Simulation summary

When layered hexagonal (held flat) ZnO with Li on 16.7% of the cation sites and Ga on 16.7% of the cation sites (stress-free, one quasi-random Zn32Li8Ga8O48 cell) is calculated with LDA (remark: not checked against measurements), the lattice constant a is 3.365 Å and the lattice constant c is 4.324 Å. We ran PBEsol ΔSCF on r²SCAN+rVV10 geometries on an O atom (in CO; bonded to C) of reacted Mo(CO)6 (split into C5MoO5 (on Ge and Si) and CO (on Si)) on uncovered (100) face of Si₀.₅Ge₀.₅, reconstructed into asymmetric dimers with primitive (2×2) periodicity (surface coverage 0.82 nm⁻²) (remark: its lab check passed, but had no case like this; one random arrangement of the alloy; other products may be lower; less sure, as electrons probably drifted into a level that the hole pulls down) and found that its core-level O 1s binding energy (from the vacuum level of the adsorbate-free surface, calibrated to one measured line) is 538.10 eV. When dissociative electron capture by isolated Sb(tBu)Cl₂ molecules forming SbCl₂⁻ plus the tert-butyl radical is calculated with ωB97M-V//ωB97X-D3(BJ) (remark: not checked against measurements; a ground state's spin is unsure), the thermochemical threshold energy at 0 K is 0.36 eV. When an O atom (bonded to 2 Ga at 1.83 to 1.84 Å) in amorphous Ga-Zn-O with Ga:Zn = 2:1 (non-defective cell, melt-quench realization 7) is calculated with HSE06 on r²SCAN geometries (remark: such values missed their lab check; a learned potential made the glass), the quadrupole coupling C_Q of ¹⁷O is -6.02 MHz. We ran HSE06 on an O vacancy with added Cl near the interface of amorphous La2O3 on amorphous SiO2 (0.5 Å into the amorphous La2O3 from interface 1) (remark: one site in one model; shallow levels aren't counted; includes a wider rearrangement of the stack; its depth differs with its charge) and found that its stable charge with the Fermi level at the VBM of amorphous La2O3 is 1 e and its stable charge with the Fermi level at the CBM of amorphous La2O3 is -1 e. When a regular O atom near the interface of nitrided SiO2 on the polar faces of 4H-SiC (1.0 Å into the amorphous SiO2 from interface 1, the Si face, (0001), of 4H-SiC against nitrided SiO2, total charge +1, reaction: H in a bond of the channel → H on the interface's O) is calculated with HISS + transition-state theory with a kT/h prefactor (remark: one path at one site in one model; not checked against measurements), the log10 of the zero-point-corrected forward rate per second (at 125 °C) is 4.0, the log10 of the zero-point-corrected forward rate per second (at 400 °C) is 7.9, the log10 of the zero-point-corrected reverse rate per second (at 125 °C) is -6.2 and the log10 of the zero-point-corrected reverse rate per second (at 400 °C) is 1.8. When Ge incorporated on the Si sublattice complexed with Ti incorporated on the Si sublattice (Ge_{Si}–Ti_{Si}) in beta-silicon nitride (charge 0, atom: N with 1 Si at 1.71 Å, 1 Ge at 1.82 Å and 1 Ti at 1.87 Å, 1.8 Å from the defect) is calculated with PBEsol ΔSCF on r²SCAN geometries (remark: such values missed their lab check), the core-level N 1s binding-energy shift (relative to the same site in the perfect crystal) is -0.38 eV and the core-level N 1s binding-energy shift (relative to the mean over N's sites in the perfect crystal) is -0.29 eV. When t-KNbO₃(001) (space group P4mm) between VN(001) electrodes in short circuit (17 cation planes thick, ending in KO, rock-salt VN strained to fit the film, started as one domain, polarity named as it started, planes counted from the interface that the polarization points away from) is calculated with r²SCAN+rVV10 (remark: not checked against measurements; the film split into two opposed domains, so its polarization and field are only means), the density of states at the Fermi level in cation plane 7 is 0.0091 per eV per cation, the density of states at the Fermi level in cation plane 8 is 0.84 per eV per cation, the density of states at the Fermi level in cation plane 9 is 0.013 per eV per cation, the density of states at the Fermi level in cation plane 10 is 1.0 per eV per cation, the density of states at the Fermi level in cation plane 11 is 0.012 per eV per cation and the density of states at the Fermi level in cation plane 12 is 0.80 per eV per cation. When an O atom (bonded to 2 In and 1 Ga; 2.65 Å from the defect) at interstitial H (charge -1; as H on metal; nearest metals Ga at 1.7 Å, In at 2.1 Å, In at 2.1 Å, In at 2.9 Å and Ga at 3.2 Å) in non-crystalline In–Ga–Zn oxide with [In]:[Ga]:[Zn] = 3:2:1 is calculated with HSE06 on r²SCAN geometries (remark: such values missed their lab check; a learned potential made the glass; usually not the lowest form at this charge), the quadrupole coupling C_Q of ¹⁷O is 6.21 MHz. When outward diffusion of C at the N-terminated ε-TaN(10-11) surface (1.2 C atoms/nm², from its most stable site 2.15 to 4.3 Å deep to that up to 2.15 Å deep) is calculated with rev-vdW-DF2 (remark: not checked against measurements; metastable, as a structure with a displaced host atom lies lower; the saddle leads to a state with a displaced host atom; not the effective barrier, as the route passes a lower minimum that would trap the atom), the energy of the saddle point relative to the starting site (without zero-point energy) is 0.15 eV. When an O atom (bonded to 3 Ga; 3.74 Å from the defect) at interstitial H (charge +1; as a hydroxyl; nearest metals Ga at 2.3 Å, Ga at 2.3 Å, Ga at 2.5 Å, Ga at 3.3 Å and Ga at 3.3 Å) in amorphous Ga-Zn-O with Ga:Zn = 5:1 is calculated with r2SCAN (remark: not checked against measurements; a learned potential made the glass; without the cell's charged background, about 0.2 eV higher per unit of positive charge; with the core hole its sign may differ), the initial-state O 1s binding-energy shift (relative to its element's mean in the defect-free film) is 0.79 eV and the initial-state O 1s binding-energy shift (relative to the same atom without the defect) is 0.08 eV. When outward migration of sulfur at Nb(110) (S_sub → S_ads at 1.6 atoms nm⁻², minimum-energy sites, subsurface site taken within the first 2.15 Å) is calculated with r²SCAN+rVV10 + harmonic transition-state theory on rescaled rev-vdW-DF2 geometries and vibrations (remark: not checked against measurements; a host atom moved far off its site), the log10 of the rate constant in s⁻¹ (200 °C) is 10.6, the log10 of the rate constant in s⁻¹ (300 °C) is 11.0 and the log10 of the rate constant in s⁻¹ (400 °C) is 11.3. When an In atom (bonded to 5 O at 2.06 to 2.23 Å) in amorphous In2O3 (defect-free, quenched sample 5) is calculated with HSE06 on r²SCAN geometries (remark: such values missed their lab check, which had only other elements; a learned potential made the glass), the quadrupole coupling C_Q of ¹¹⁵In is -271 MHz. When the recoil ejection of F from the surface of aminated monoclinic HfO2(001), with 3.8 bridging NH2 and 3.8 bridging OH per nm², then modified (added HF: 5.7 per nm²) (single recoil event of 8.616 eV, F knocked outward at 0° to the surface normal, starting 2.32 Å below the highest atom, 1 F-Hf bond to the substrate, 1.06 nm² supercell at 0 K) is calculated with r²SCAN molecular dynamics (remark: the fragment may still share charge with the slab where its flight was stopped), the force pulling the F back (at 47.23 fs) is 0.64 eV/Å, the force pulling the F back (at 54.31 fs) is 0.70 eV/Å, the force pulling the F back (at 63.16 fs) is 0.52 eV/Å, the force pulling the F back (at 70.66 fs) is 0.51 eV/Å and the force pulling the F back (at 79.66 fs) is 0.39 eV/Å. We ran r2SCAN on an O atom (bonded to 1 In and 2 Zn; 3.82 Å from the defect) at an O vacancy holding two H (charge +2; as one H on metal and a hydroxyl; the missing O was bonded to 3 In and 1 Zn; nearest metals Zn at 1.8 Å, In at 2.2 Å, In at 2.3 Å, In at 2.8 Å and In at 3.0 Å) in amorphous In-Zn oxide (In:Zn = 1:1) (remark: such values missed their lab check; a learned potential made the glass) and found that its quadrupole coupling C_Q of ¹⁷O is 3.34 MHz and its field-gradient asymmetry η is 0.52. When an O atom (bonded to 3 In and 1 Ga; 3.96 Å from the defect) at an O vacancy holding two H (charge +2; as one H on metal and a hydroxyl; the missing O was bonded to 2 In and 1 Ga; nearest metals Ga at 1.7 Å, In at 2.3 Å, In at 2.9 Å, In at 3.3 Å and Zn at 3.4 Å) in amorphous In-Ga-Zn oxide (In:Ga:Zn = 3:1:1) is calculated with HSE06 on r²SCAN geometries (remark: such values missed their lab check; a learned potential made the glass; includes a lasting rearrangement of the glass), the quadrupole coupling C_Q of ¹⁷O is -2.52 MHz. We ran HSE06 on r²SCAN geometries on an Co atom dissolved interstitially in amorphous Al₃O₃N (charge q = 0, average of all cells) (remark: not checked against measurements; a learned potential made the glass; a lower path may be missing; charge or spin leaves the guest in some cells; an electronic state is unsure) and found that its barrier to migrate 10 Å from its lowest site is 1.86 eV. We ran PBEsol on polar Pca2₁ HfO₂ containing Mg on 3.12% of cation sites together with compensating O-site vacancies on 1.56% of O sites (coherent with the (001) plane of the polar phase at +2% biaxial strain, in its own most stable orientation, one SQS supercell (Hf₃₁MgO₆₃)) (remark: not checked against measurements) and found that its energy relative to the polar Pca21 film is -14.2 meV per formula unit. When BN (boron nitride) in P6₃mc (hexagonal wurtzite, tensile loading parallel to [21̄1̄0], cell otherwise free to deform) is calculated with r2SCAN, the stiffness of the softest long-wavelength acoustic wave (at 10% tensile strain) is 260.5 GPa and the stiffness of the softest long-wavelength acoustic wave (at 15% tensile strain) is 70.2 GPa. We ran PBEsol on r²SCAN geometries on an extra La atom in amorphous GeO2 (charge +1, Fermi level at mid-gap, mean over cells' lowest sites) (remark: not checked against measurements; a learned potential made the glass) and found that its solution energy (against bulk La) is -6.25 eV and its solution energy (against a free La atom) is -11.00 eV. We ran r2SCAN on an Na atom occupying an Ti site in amorphous TiB₂ (sample mean, one value per site) (remark: a learned potential made the glass) and found that its Bader charge of Na is 0.77 e, its Bader volume of Na is 6.6 Å³, its magnetic moment of Na is 0 μB and its distance from Na to its nearest atom is 2.35 Å. When Be on Ga's site next to N on As's site in zinc-blende GaAs in F-43m (charge -1, C3v symmetry) is calculated with HSE06 at r²SCAN's lattice, the bond length N-Be (at the defect, 64-site cell, one k-point) is 1.777 Å. When TiI4 adsorbed on Al-terminated Al3Ti(110) precovered with 5.7 C2H5 per nm² (1.4 nm² cell) is calculated with rev-vdW-DF2, the longest Ti-I bond length within the adsorbate is 2.56 Å. When layered hexagonal (held flat) GaN with Sr on 8.33% of the cation sites and Si on 8.33% of the cation sites (stress-free, one quasi-random Ga40Sr4Si4N48 cell) is calculated with r²SCAN+rVV10 (remark: not checked against measurements), the lattice constant a is 3.385 Å and the lattice constant c is 4.640 Å. We ran r2SCAN on an O atom (bonded to 3 Ga at 1.88 to 1.94 Å) (the higher in coupling of 2 such) in Ga₂O₃ in the amorphous phase (non-defective cell, melt-quench realization 7) (remark: such values missed their lab check; a learned potential made the glass) and found that its quadrupole coupling C_Q of ¹⁷O is 6.81 MHz and its field-gradient asymmetry η is 0.14. When Mn incorporated on the As sublattice (Mn_{As}) in As₂Se₃ (arsenic triselenide) in C2/m (4i Wyckoff site, 6 Se neighbours, mean distance 2.68 Å) is calculated with r²SCAN+rVV10 (remark: this charge state isn't settled), the distance from the Mn atom to its nearest neighbour, Se (charge -3) is 2.63 Å and the displacement of the Mn atom from the lattice site (charge -3) is 0.18 Å. When an unsupported 6-cation-layer HfO₂ (1̄11) slab cleaved from the monoclinic P21/c phase (no surface passivation, La incorporated on Hf sites of the second cation layer from the top, 2 per 44 Å² cell along with 1 oxygen vacancy) is calculated with r²SCAN+rVV10 (remark: not checked against measurements; includes a move of the O vacancy to the surface), the mean change on doping in the bond vectors of cation layer 1 (counted from the face near the dopants) is 0.79 Å, the mean change on doping in the bond vectors of cation layer 2 (counted from the face near the dopants) is 0.67 Å, the mean change on doping in the bond vectors of cation layer 3 (counted from the face near the dopants) is 0.17 Å, the mean change on doping in the bond vectors of cation layer 4 (counted from the face near the dopants) is 0.05 Å, the mean change on doping in the bond vectors of cation layer 5 (counted from the face near the dopants) is 0.02 Å and the mean change on doping in the bond vectors of cation layer 6 (counted from the face near the dopants) is 0.02 Å. When the aqueous cleavage of the Si-O bond of SiH(SiH3)2-OH (a cluster model of silicon) by OH⁻ (with 3 extra explicit water molecules and 1 M etchant, via an associative route) is calculated with PBE0-D3(BJ)/SMD//B3LYP-D4 (remark: this method missed its lab check), the Gibbs energy of the reactant complex relative to the separated reactants (25 °C) is -15.2 kJ/mol, the Gibbs energy of the first transition state relative to the separated reactants (Si-O forms, 25 °C) is 39.7 kJ/mol, the Gibbs energy of the intermediate relative to the separated reactants (adduct, 25 °C) is 20.0 kJ/mol, the Gibbs energy of the second transition state relative to the separated reactants (Si-O breaks and H transfer, 25 °C) is 40.5 kJ/mol and the Gibbs energy of the product complex relative to the separated reactants (25 °C) is -15.4 kJ/mol. We ran ωB97M-V/SMD//B3LYP-D4 on the second transition state in the aqueous cleavage of the Sn-N bond of SnF3-NHSn(OH)3 (a cluster model of the oxidised surface of a nitride of Sn) by HF with H3O⁺ (3 further explicit waters, etchant at 1 mol/L, its parts already together, a path on which the metal first binds the new group; at this point: Sn-N breaks and H transfer) and found that its Sn-N Wiberg bond order (bond to the leaving group) is 0.09, its intrinsic atomic orbital charge on the central Sn is 2.12 e and its intrinsic atomic orbital charge on the leaving N is -0.97 e. We ran r2SCAN on an O atom (bonded to 1 In, 2 Ga and 1 Zn; 3.63 Å from the defect) at an O vacancy (charge +2; the missing O was bonded to 1 In, 1 Ga and 1 Zn; nearest metals Zn at 2.3 Å, In at 2.4 Å, Ga at 2.6 Å, In at 3.0 Å and In at 3.2 Å) in non-crystalline In–Ga–Zn oxide with [In]:[Ga]:[Zn] = 2:3:1 (remark: not checked against measurements; a learned potential made the glass; includes a lasting rearrangement of the glass; without the cell's charged background, about 0.2 eV higher per unit of positive charge; with the core hole its sign may differ) and found that its initial-state O 1s binding-energy shift (relative to its element's mean in the defect-free film) is 0.24 eV and its initial-state O 1s binding-energy shift (relative to the same atom without the defect) is -0.09 eV. We ran PBEsol on r²SCAN geometries on an extra Sb atom in amorphous Ti42Si8N50 (relaxed from the largest voids, mean over sites) (remark: not checked against measurements; a learned potential made the glass; the glass settled further at some sites) and found that its solution energy (against bulk Sb) is 0.11 eV. When the recoil ejection of O from the surface of bare anatase TiO2(001) (O atom 0.92 Å below the topmost atom, with 3 O-Ti bonds to the surface, recoil along the outward surface normal, 1.28 nm² cell, 0 K) is calculated with r²SCAN+rVV10 on r²SCAN geometries (remark: not checked against measurements), the frozen-atom removal energy (to take neutral O far away with every atom frozen) is 8.67 eV.